Calculated properties

r2SCAN gives a Ga atom (bonded to 4 O at 1.80 to 1.90 Å) (the lower in coupling of 2 such) in InGaZnO₄ (amorphous, quench rate = 270 K/ps) (defect-free, melt-quenched sample 7) (remark: such values missed their lab check; a learned potential made the glass) a ⁷¹Ga quadrupolar coupling constant C_Q of -16.9 MHz and an asymmetry parameter η of the electric field gradient tensor of 0.11.
LAK on r2SCAN geometries gives a Ga atom (bonded to 4 O; 3.37 Å from the defect) at interstitial H (charge -1; as a hydroxyl; nearest metals Ga at 2.3 Å, Zn at 2.4 Å, Zn at 2.5 Å, Zn at 2.6 Å and Zn at 2.6 Å) in amorphous In-Ga-Zn-O (In:Ga:Zn = 1:3:6) (remark: such values missed their lab check; a learned potential made the glass; metals trap two of the electrons, and in HSE06 such forms are almost never as stable as charge +1; includes a lasting rearrangement of the glass) a ⁷¹Ga quadrupolar coupling constant C_Q of -12.6 MHz.
HSE06 on r2SCAN geometries gives a Ga atom (bonded to 4 O; 3.70 Å from the defect) at interstitial H (charge -1; as a hydroxyl; nearest metals In at 2.6 Å, In at 2.8 Å, In at 2.8 Å, In at 2.9 Å and Ga at 3.0 Å) in amorphous oxide of In and Ga in the atomic ratio 3:1 (remark: such values missed their lab check; a learned potential made the glass; the structure isn't a minimum in HSE06; it may ionize in a larger cell; metals trap two of the electrons, and in HSE06 such forms are almost never as stable as charge +1; includes a lasting rearrangement of the glass) a ⁷¹Ga quadrupolar coupling constant C_Q of 14.6 MHz.
HSE06 on r2SCAN geometries predicts that a Ga atom (bonded to 4 O; 3.35 Å from the defect) at interstitial H (charge -1; as a hydroxyl; nearest metals Zn at 2.5 Å, Ga at 2.5 Å, Ga at 2.6 Å, Ga at 2.8 Å and Ga at 3.2 Å) in amorphous In-Ga-Zn oxide (In:Ga:Zn = 2:3:1) (remark: such values missed their lab check; a learned potential made the glass; metals trap two of the electrons, and in HSE06 such forms are almost never as stable as charge +1) has a ⁷¹Ga quadrupolar coupling constant C_Q of 15.8 MHz.